DFT results

Crystal  Space group  Case  Theory  Remark  Result
N-incorporated SiO2 on 4H-SiC(11-20)  -  C atom (bonded to 1 H at 1.11 Å and 3 Si at 1.94 to 1.99 Å; bonded to the added H; 6.9 Å into the 4H-SiC from the other interface) at interstitial H (charge +1; 7.3 Å into the 4H-SiC from the interface) in a stack  HSE06 ΔSCF  atoms' shifts narrowly missed their lab check; one small model of the interface  ΔE_B(C 1s) relative to the same atom in the defect-free system 1.64 eV
a (111) superlattice of perovskite SrTiO3 and CaHfO3  -  3 and 1 cation planes in turn, stress-free, space group R3, pseudocubic axes a ≤ b ≤ c  r²SCAN+rVV10  this method missed its lab check; the cell is polar, so this may be a frozen ferroelectric's response; omits the quantum motion that keeps real SrTiO3 non-polar  soft-mode fraction of the ionic dielectric tensor component ε_ion,aa 0.41; relative weight of the soft mode in the phonon part of the permittivity (E ∥ b) 0.41
the gas-phase dissociative ionization e⁻ + Te(NH2)(NEt2) → Te(NEt2)⁺ + NH2 + 2 e⁻  -  -  PBE0-D3(BJ)//ωB97X-D3(BJ)  not checked against measurements; a ground state's spin is unsure  E_th (thermochemical, 0 K) 9.37 eV
α-cristobalite SiO2(101) with 4.9 single silanols per nm²  -  band of the umbrella of CH3 bonded to Si (3 modes per cell) at the reacting site before the step O-SiMe3* + InMe3 → O-InMe2* + SiMe4 (earlier: SiMe3(NMe2) binds at O-H and loses NMe2 as HNMe2), 1.6 nm² cell  DFT (PBEsol)  not checked against measurements; rough, from few k-points  sum of the two in-plane components of the infrared intensity per cell 99 km/mol
YF3(010)  -  reaction Y(HCOO)2* + F* + HCOOH(g) → Y(HCOO)3* + HF(g) at a top Y atom (originally bonded to 8 F), 1.66 nm² cell  ωB97M-V//r²SCAN+rVV10  not checked against measurements; a state may be metastable  reaction energy of the ligand uptake step -0.16 eV
InP  P63mc  wurtzite structure, in tension along [10-10], other stresses relaxed  DFT (r2SCAN)  -  lowest vibrational frequency of a small supercell strained 17.5% in tension (rigid translations removed, imaginary shown as negative) 1.30 THz
a free-standing (101) film of 6 cation layers cut from tetragonal (P42/nmc) Hf0.5Zr0.5O2  -  indexed on a 3.6 × 3.6 × 5.2 Å cell, Hf and Zr in alternate planes, 1×2 cell, bare, doped with 1 Si for Hf per 90 Å² cell, dopants in the outermost cation layer at the face with the lower vacuum level before doping  LDA on r²SCAN+rVV10 geometries  the same calculation in r2SCAN+rVV10 missed its lab check  dopant segregation energy referenced to the film's central layers (negative when segregation is favoured) 0.044 eV per Si
hexagonal La2O3  P-3m1, No. 164  Co_La defect, total magnetization (μB): 3 for q = -1, 2 for q = -2, metastable minimum for q = -1  DFT (r2SCAN)  it has rearranged away from the named sites; the host also self-traps holes; such values missed their lab check  0 K emission peak width (FWHM) for capture of a VBM hole by the -2 charge state 0.47 eV